Calculated properties

CmSiBO5 in P31 by r2SCAN → formation energy -3.15 eV per atom